DFT results

- tetragonal NiAs2O4 (P4_2/mbc): r2SCAN+U ρ_calc 4.70 g/cm3, formation energy with respect to competing phases -40 meV per atom
- monoclinic W3TeS5 (Pm): an optimally tuned hybrid with spin-orbit coupling computed VBM–CBM gap 1.19 eV
- Cu17AuIn9Ga9O36 (P3m1): r2SCANh computed VBM–CBM gap 1.60 eV
- NaSrHO (P4/nmm): r2SCAN bulk elastic modulus 53 GPa
- monoclinic MgGa2S4 (magnesium thiogallate) (C2/c): HSE06 computed lowest direct bandgap 3.22 eV, computed band gap with SOC 3.21 eV
- chalcopyrite silver indium selenide (I-42d): the Wannier-Mott model (on r2SCAN's masses and permittivity) (remark: by the Wannier-Mott model) computed binding energy of the exciton associated with the optical gap 0.01 eV
- monoclinic Be2Ga2Al4O11(3 1 0) slab (C2/c): r2SCAN E_vac − E_VBM 6.52 eV
- monoclinic CsGe6Nb24Te24 (P2/m): r2SCAN+rVV10 ΔE_f -0.62 eV/atom
- CaCu5-type lanthanum pentanickel (P6/mmm), elements: metals: r2SCAN (remark: another defect is cheaper) lowest antisite pair formation energy 4.93 eV
- orthorhombic Ti5N6 (Cmcm): r2SCAN ΔE_f -1.74 eV/atom
- hexagonal Sc3HfN (P6_3/mmc): r2SCAN ΔE_f -0.85 eV/atom
- tetragonal RbGe4Nb16Te16 (P4/m): r2SCAN+rVV10 area-weighted mean surface energy from the Wulff construction 0.18 J/m^2, area fraction of the dominant facet family in the Wulff shape 68 %, flatness of the Wulff polyhedron 1, elongation of the crystal's equilibrium form 7.94, degree of sphericity of the equilibrium crystal habit 0.62, energy of formation for a particle 5 nanometres in size -0.558 eV/atom